SevenNet-0+D3(BJ) (machine-learned potential) run on In4Ca2S5O3 (Cm) finished: Voigt–Reuss–Hill shear modulus = 26.06 GPa, polycrystalline Young's modulus (Hill) = 69.97 GPa, maximum zone-centre vibrational frequency of the computational cell = 461.6 1/cm, ν (Hill average) = 0.342, vL (polycrystal) = 4.861 km/s, polycrystalline transverse sound velocity = 2.381 km/s
DFT (PBEsol) run on NbYN2 (P6_3/mmc), +4.5% biaxial (0001) strain at constant perpendicular cell length (remark: without LO-TO splitting) finished: highest phonon wavenumber at q = 0 (without LO–TO splitting) = 610 1/cm
HSE06+D3(BJ) run on Mo3VS2Se6 (P3m1) finished: volume = 18.2 Å^3/atom
hybrid DFT (HSE06) run on Ag3AuS2 (R-3m) finished: calculated minimum vertical band gap = 2.802 eV